Computed values

| compound | system | method | remark | migration energy of the Si–vacancy pair on Mo sites along [1̄11] [eV] | migration energy of the Si–vacancy pair on Mo sites along [11̄2] [eV] | E_m of the Si interstitial/interstitialcy along [1̄11] [eV] | E_m of the Si interstitial/interstitialcy along [11̄2] [eV] |
|---|---|---|---|---|---|---|---|
| Si diffusion along the coincidence-site-lattice interface between Mo(110) and β-Si₃N₄(0001) | 15:2 lattice match, 19.5° rotation, strains of 3.6% and 1.5% in Si₃N₄ | GGA-PBEsol | the same calculation in r2SCAN missed its lab check; an idealized interface | 2.84 | 2.84 | 3.31 | 3.53 |